Computed values

amorphous InGaZnO4 of low density (4.75 g/cm³), Zn atom (bonded to 4 O; 3.02 Å from the defect) at interstitial H (charge +1; as a hydroxyl; nearest metals In at 2.6 Å, In at 2.6 Å, Zn at 2.8 Å, In at 2.8 Å and Zn at 3.0 Å)
functional: LAK on r2SCAN geometries
remark: such values missed their lab check; a learned potential made the glass
⁶⁷Zn quadrupolar coupling constant C_Q: -36.5 MHz